Computed values

We ran r2SCAN meta-GGA on substitutional Ag on the Ni site in amorphous Ni50Zr50 (mean over sites) (remark: a learned potential made the glass) and found that its electrons lost by Ag according to Bader charge analysis is -1.40 e, its atoms-in-molecules (AIM) volume of Ag is 23.1 Å³, its m_Ag is 0 μ_B and its separation of the silver atom from its closest neighbor is 2.62 Å.
We ran r2SCAN meta-GGA on Ag on Ta's site in amorphous Ir45Ta55 (mean over sites) (remark: a learned potential made the glass) and found that its electrons lost by Ag according to Bader charge analysis is -0.52 e, its atoms-in-molecules (AIM) volume of Ag is 15.9 Å³, its m_Ag is 0 μ_B and its separation of the silver atom from its closest neighbor is 2.66 Å.
When the silver–vacancy pair moving on the nitrogen sublattice in TaTiN2 (I41/amd, No. 141) (an ordered alloy) is calculated with r2SCAN meta-GGA, the q_Bader(Ag) at the transition state is -0.87 e, the μ(Ag) at the transition state is 0 μ_B, the transition-state relaxation volume is 19.8 Å³, the shortest Ag-N interatomic distance at the saddle point is 2.36 Å, the shortest Ag-Ti interatomic distance at the saddle point is 2.36 Å and the shortest Ag-Ta interatomic distance at the saddle point is 2.46 Å.
When one excess Ag atom in trimolybdenum silicide (Mo3Si) (Pm-3n, No. 223) (having taken the site of one Si, which it pushed off) is calculated with r2SCAN meta-GGA, the QTAIM atomic charge q(Ag) is -0.74 e, the Ag site moment, m(Ag) is 0 μ_B, the relaxation volume is 25.4 Å³, the shortest Ag-Si interatomic distance is 2.38 Å and the shortest Ag-Mo interatomic distance is 2.74 Å.
We ran r2SCAN meta-GGA on an extra Ag atom in hydrogenated amorphous silicon carbonitride (SiCN:H) with 21% H (charge 0, mean over cells) (remark: the glass is a bond-switching model; charge or spin leaves the guest in some cells) and found that its Bader atomic charge of Ag at the TS of the hop is 0.48 e, its net spin moment at the transition state of migration is 1 μ_B, its closest-atom distance from Ag in the transition-state configuration for migration is 1.89 Å and its strain energy of the glass at the transition state of migration is 1.48 eV.
We ran r2SCAN meta-GGA on an interstitial metal atom, Ag, in a-SiN:H with hydrogen concentration of 20 at.% (charge +1, mean over cells) (remark: the glass is a bond-switching model; the guest binds to a flaw of the glass in some cells) and found that its Bader atomic charge of Ag at the migration starting point is 0.56 e, its total magnetic moment in the initial state of migration is 0.0 μ_B, its closest-atom distance from Ag at the starting site for migration is 2.07 Å and its E_strain(IS) of the amorphous host, migration is 0.35 eV.